DFT results

Crystal	Symmetry	Case	Theory	Remark	Result
scheelite-type ScVO4	I41/a	Lu substituting for vanadium (Lu(V)), sublattice concentration 1/8	GGA-PBEsol	-	energy of substitution 2.45 eV
In5GaAs2Sb4	C2	-	GGA-PBEsol	without LO-TO splitting	highest Γ-point phonon frequency 214 cm⁻¹